Simulation summary

KH3F4 [R-3c] was studied in r²SCAN shifted to the HSE06 gap, where its absorption threshold for vertical transitions at α = 1 μm⁻¹ equals 10.07 eV, its calculated optical absorption onset relative to E_g equals 0.08 eV, its absorption threshold for vertical transitions at α = 10 μm⁻¹ equals 10.72 eV, its α_dir(589 nm) equals 0.00 per μm and its maximum theoretical PV efficiency for a 0.5-micrometer-thick absorber (direct absorption only) equals 0.0 %. YZrN2 [R-3m] was studied in r2SCAN, where its C11 equals 417 GPa, its C12 equals 107 GPa, its C13 equals 121 GPa, its C33 equals 414 GPa, its C44 equals 165 GPa and its C14 equals 13.7 GPa. CaGaSb [Pnma] was studied in r²SCAN+rVV10, where its effective electron mass in the b direction equals 0.64 mₑ, its electron m* (∥ c) equals 0.65 mₑ and its electron m* (∥ a) equals 1.1 mₑ. Within r2SCAN, YRhIn [P-62m] is found to have an intensity reflection coefficient at 450 nm of 53 %, an intensity reflection coefficient at 550 nm of 47 %, an intensity reflection coefficient at 633 nm of 45 % and an intensity reflection coefficient at 650 nm of 46 %. Within HSE06, CsLiMgS2 [C2/m] is found to have a calculated smallest direct gap of 4.30 eV and a calculated band gap including spin-orbit coupling of 4.29 eV. Within r²SCAN+rVV10 shifted to the HSE06 gap, Li2SrPaBr8 [P-1] is found to have a static index of refraction (electronic only) of 1.73, an optical permittivity ε_opt of 3.00, a refractive index at 589 nm of 1.76, an optical birefringence (λ → ∞) of 0.035, a Δn at 589 nm of 0.038 and an Abbe no. of 39. Fe3Ni12Ga [P4/mmm] was studied in r2SCAN, where its ρλ product along the least favorable axis equals 13.5 ×10⁻¹⁶ Ω m² and its transport spin polarization P_t equals 68 %. Sr2YPd4Sb3 [P-4m2] was studied in r2SCAN, where its mean atoms-in-molecules (AIM) charge on Sr equals 1.41 e, its mean atoms-in-molecules (AIM) charge on Y equals 1.61 e, its mean atoms-in-molecules (AIM) charge on Pd equals -0.83 e and its mean atoms-in-molecules (AIM) charge on Sb equals -0.37 e. Yb2InGe2 [P4/mbm] was studied in r2SCAN, where its average Bader volume per Yb atom equals 17.0 Å^3, its average Bader volume per In atom equals 27.6 Å^3 and its average Bader volume per Ge atom equals 25.8 Å^3. Within r²SCAN+rVV10, C8H2O3Br2 [P-1] is found to have a m_e* (10° from [111]) of 2.7 mₑ, a m_e* (10° from [1−10]) of 11 mₑ and a m_e* (12° from [11−1]) of 18 mₑ. BaAuAlSn2 [I4mm] was studied in r2SCAN, where its intensity reflection coefficient at 450 nm equals 52 %, its intensity reflection coefficient at 550 nm equals 54 %, its intensity reflection coefficient at 633 nm equals 56 % and its intensity reflection coefficient at 650 nm equals 56 %. Within r²SCAN+rVV10, C9H14Br5Cu2N [P-1] is found to have a net magnetization of 0.0 μB/atom.